* amorphous-phase Ga2O3, Ga atom (bonded to 4 O; to 5 O without the defect; 2.29 Å from the defect) at an O vacancy (charge +2; the missing O was bonded to 3 Ga; nearest metals Ga at 2.3 Å, Ga at 2.3 Å, Ga at 2.5 Å, Ga at 3.1 Å and Ga at 3.1 Å): HSE06 on r²SCAN geometries (remark: such values missed their lab check; a learned potential made the glass) nuclear quadrupole coupling constant C_Q of ⁷¹Ga 31.2 MHz